Computed values

Task: estimate the PBE result for an ultrathin sheet of Bi2GaSbTe6 (lattice parameters set to Bi2InSbTe6 values).
Answer: ionization potential 5.0 eV

Q: What does MS2 give for Ti3Co3Si2Ge in #174 ((0001) in-plane biaxial strain of +2%)?
A: The net moment is 0.4 μB per atom.

Q: What does HSE06@PBE give for Tl2In2IClBr2 in #99 (under uniaxial strain of -2.4% in the [110] direction)?
A: The computed band gap is 2.0 eV.

Q: What does PBE give for CsW2O6 in Fd-3m (+1% biaxial strain in the (001) plane)?
A: The energy relative to the unstrained cell is 1.923 meV/atom and the mean in-plane stress, positive in tension is 2.346 GPa.

Task: estimate the PBE result for Sn3GeSi2N8 in #6 ((010) in-plane biaxial strain of +1.6%).
Answer: mean electron mass 0.21 electron masses

Task: estimate the PBEsol result for alpha-niobium subcarbide in #62 ((001) in-plane biaxial strain of +1.5%).
Answer: density of states within about 0.4 eV of the Fermi level 0.477 states/eV per atom, energy relative to the unstrained cell 8.600 meV/atom and mean in-plane stress, positive in tension 6.901 GPa

Task: estimate the HSE06 result for KCaHfNbO6 in #216.
Answer: computed smallest direct gap 3.902 eV

Q: What does PET-OMat-S (machine-learned potential) give for SiO2 (silicon dioxide) in #9 (under uniaxial strain of +3% in the [010] direction, other dimensions fixed)?
A: The energy relative to the unstrained cell is 2.460 meV/atom and the uniaxial stress, positive in tension is 1.522 GPa.

Q: What does PBE0 give for Sc2AlGaN4 in #47?
A: The computed band gap is 2.4 eV.

Q: What does PBE give for Co2Ag2Al3 in #8 (under uniaxial strain of -2% in the [001] direction)?
A: The volume is 15 Å³ per atom.

Task: estimate the PBEsol result for PtAu in P4/mmm (+1% biaxial strain in the (110) plane).
Answer: volume 16 Å³ per atom

Q: What does PBE give for Ba2CaWO6 in I4/m?
A: The elastic constant C33 is 215.5 GPa, the elastic constant C44 is 1.31 GPa and the Poisson's ratio (Hill average) is 0.410.

Task: estimate the PBE result for Ba2LaTaO6 in #148.
Answer: volume 16 Å³ per atom

Q: What does PET-OMat-S (machine-learned potential) give for HfTaCSi in #160?
A: The lowest optical phonon at the zone centre (negative if imaginary) is 112.7 cm⁻¹.

Task: estimate the RPBE result for KNaTa2S6 in P4/mmm.
Answer: computed band gap 0.0 eV

Task: estimate the PBE+D3(BJ) result for TaMoS2Se2 in #187.
Answer: density of states within about 0.2 eV of the Fermi level 0.447 states/eV per atom